{"compound": "Br₂Ca₂S", "space_group": "R-3m", "method": "hybrid DFT (HSE06)", "computed minimum vertical gap between the valence and conduction bands [eV]": 5.37}
{"compound": "Sb₂Se₅W", "space_group": "P3", "method": "r2SCAN+rVV10", "computed minimum vertical gap between the valence and conduction bands [eV]": 0.30}